According to r2SCAN meta-GGA, the (0001) surface of Co2O3 [R-3c] (no spin) has a surface energy of 2.03 J/m2. At the r2SCAN meta-GGA level, Pd9Pb [Cmmm] shows a density of 12.34 g/cm³, an energy above competing phases of 18 meV/atom, a cohesive energy of 4.08 eV/atom and a states at Fermi level of 1.09 per eV per atom. According to r2SCAN meta-GGA, Ge$_3$Se$_4$ [P$\bar{3}$, No. 147] has a volume of 28.1 Å³/atom. According to r2SCAN meta-GGA, the (111) surface plane of KSbO3-type Bi$_3$Os$_3$O$_{11}$ has a work function of 4.56 eV. At the HSE06 hybrid DFT level, Sn3As8 [I213] shows a calculated band gap of 2.29 eV. According to diffusion Monte Carlo on cohesion (with LDA's fixed nodes, against r2SCAN), Li$_3$C$_2$Br [Cm, No. 8] has a correction by diffusion Monte Carlo to the cohesive energy of 0.07 eV per atom. At the r2SCAN+rVV10 level, the (100) surface of HgZn4Se5 [P21] shows an ionization energy of 5.91 eV. At the r2SCAN+rVV10 level, BaBiSnF7 [P212121] shows a formation energy of -3.09 eV/atom. According to r2SCAN meta-GGA, Y$_2$HfH$_7$ [P$\bar{3}$m1, No. 164] has a shear modulus of 49 GPa and a Young's modulus of 128 GPa. At the r2SCAN meta-GGA level, Pb$_2$Cd$_4$HfO$_8$ [I4/mmm, No. 139] shows a density of 8.48 g/cm³, an energy above competing phases of 188 meV/atom, a cohesive energy of 4.18 eV/atom and a states at Fermi level of 0.07 per eV per atom. According to r2SCAN meta-GGA, Zr2Fe12P7 [P-6] has a density of 7.21 g/cm³, a cohesive energy of 4.89 eV/atom and a states at Fermi level of 0.26 per eV per atom. According to r2SCAN meta-GGA, Ti2GeWN6 [Ibca] has a density of 6.88 g/cm³, a cohesive energy of 5.76 eV/atom and a states at Fermi level of 0.014 per eV per atom. According to r2SCAN+rVV10, SrGaS$_3$ [Pbca, No. 61] has a net magnetic moment of 0.00 μB/atom. At the derived from DFT (r2SCAN) level, Rb$_2$K$_2$TiSiF$_{12}$ [P$\bar{3}$m1, No. 164] shows a band gap of the r2SCAN run from which G0W0 starts of 5.21 eV. According to r2SCAN+rVV10, CeScCdH$_7$ [C2/m, No. 12] has a net magnetic moment of 0.00 μB/atom. According to r2SCAN+rVV10, SnGe$_2$Sb [P$\bar{3}$m1, No. 164] has a density of 6.21 g/cm³, an energy above competing phases of 37 meV/atom, a cohesive energy of 3.57 eV/atom and a states at Fermi level of 0.20 per eV per atom. According to r2SCAN+rVV10, Ge$_2$SiS$_6$ [Fdd2, No. 43] has a formation energy of -0.52 eV/atom. According to r2SCAN+rVV10, NaCd$_2$InS$_4$ [R32, No. 155] has a formation energy of -0.68 eV/atom. At the r2SCAN+rVV10 level, Mg$_5$CBi$_2$ [I$\bar{4}$m2, No. 119] shows a calculated band gap of 0.00 eV. At the r2SCAN meta-GGA level, Ir$_3$Si$_4$ [Pnma, No. 62] shows a density of 11.27 g/cm³, a cohesive energy of 6.43 eV/atom and a states at Fermi level of 0.11 per eV per atom. Measurements on it find a density of 11.36 g/cm³ (Rh3Si4 type, powder, X-ray density). At the r2SCAN+rVV10 level, CsRb$_2$TlAt$_4$ [Pmm2, No. 25] shows a formation energy of -1.27 eV/atom. At the r2SCAN+rVV10 level, the (101) surface plane of BiPaCl$_8$ [Pnma, No. 62] shows an ionization energy of 8.22 eV. According to r2SCAN+rVV10, InAlNbTe$_5$ [P2$_1$, No. 4] has a density of 5.49 g/cm³, an energy above competing phases of 25 meV/atom, a cohesive energy of 3.69 eV/atom and a states at Fermi level of 0.11 per eV per atom. According to r2SCAN with spin-orbit coupling, self-consistent, TaFe$_3$ [I$\bar{4}$2d, No. 122] has a self-consistent anisotropy constant K in r2SCAN of 0.19 MJ/m³ and a self-consistent anisotropy energy per magnetic atom in r2SCAN of 0.021 meV. At the r2SCAN+U level, MnInF$_3$ [P2$_1$3, No. 198] shows a gain of a spin spiral over the lowest collinear order of 1.3 meV per magnetic atom, a twist of the spin spiral of 172 ° per nm, a period of the spin spiral of 21 Å and an angle from collinear of the spiral's nearest spins that turn of 61 °. According to r2SCAN meta-GGA, the (110) surface plane of MnRu$_2$Ga$_2$Ge [P4mm, No. 99] has a work function of 4.65 eV. At the r2SCAN meta-GGA level, BaAu$_2$NbS$_4$ [P1, No. 1] shows a formation energy of -1.11 eV/atom. At the r2SCAN meta-GGA level, CdGa$_4$O$_4$ [P2$_1$/c, No. 14] shows a density of 5.21 g/cm³ and a cohesive energy of 4.14 eV/atom. At the r2SCAN meta-GGA level, rhombohedral perovskite BiAlO$_3$ shows a net magnetic moment of 0.00 μB/atom. According to r2SCAN meta-GGA, LuAl$_3$O$_6$ [Pnma, No. 62] has a net magnetic moment of 0.00 μB/atom. According to G0W0 with spin-orbit coupling, Li$_2$CdSiTe$_4$ [I$\bar{4}$2m, No. 121] has a calculated band gap of 2.39 eV. At the r2SCAN+U+rVV10 level, CsMnBr$_3$ [P6$_3$/mmc, No. 194] shows a formation energy of -1.64 eV/atom.